Calculated properties

Sr2ZrSnO6 in Pm was studied in HSE06, where its theoretical E_g (direct) equals 4.547 eV. Within PET-OMat-S (machine-learned potential), YZr3Co6Al2 in R3m is found to have a cell volume per atom of 14.8 Å^3/atom. Within HSE06, WCoPt in Imm2 (remark: without LO-TO splitting) is found to have a highest Γ-point phonon frequency of 244 cm⁻¹. Ta3NbAs4 in C2 was studied in GGA-PBEsol, where its formation energy from the elements equals -0.65 eV/atom. Within r²SCAN, AgLiHgSiS4 in I-4 is found to have a cell volume per atom of 21.5 Å^3/atom. FeIr7 in Fm-3m was studied in SCAN (remark: not the ground state; doubtful), where its average DOS within approximately ±0.2 eV of the Fermi level equals 0.740 states/eV per atom. GaBiIn2S6 in Cm was studied in optB88-vdW (remark: doubtful: the cell and its end members may not have kept one structure), where its mixing energy relative to BiInS3 and GaInS3 in the Cmc21 structure equals 71.61 meV/atom. Within MN12-SX, Na2PtSe2 in Cmc21 is found to have a theoretical VBM–CBM gap of 1.95 eV. CaBe2PAs in I4mm was studied in HSE06, where its formation energy from the elements equals -0.70 eV/atom. beta-WB in Cmcm (-0.5% uniaxial strain along [001]) was studied in r²SCAN, where its average DOS within approximately ±0.2 eV of the Fermi level equals 0.374 states/eV per atom, its mean Fermi speed equals 7.006 10⁵ m/s, its strain-induced change in total energy equals 0.388 meV/atom and its σ_uniaxial (tensile > 0) equals -2.218 GPa. MgGeP2O8 in C2/m (+2% uniaxial strain parallel to [001]) was studied in GGA-PBEsol, where its strain-induced change in total energy equals 1.360 meV/atom and its σ_uniaxial (tensile > 0) equals 2.018 GPa. calcium tellurate in P2/c was studied in r²SCAN, where its effective mass of electrons equals 0.53 m_e.